Calculated properties

At the r²SCAN+rVV10 level, W(110), with half a layer of O in threefold hollows (2×1), after adsorbing 21.2 F per nm² (1.13 nm² cell) (remark: a rebuilt layer, which a real surface needn't reach) shows a number of severed backbonds in the slab cell of 19.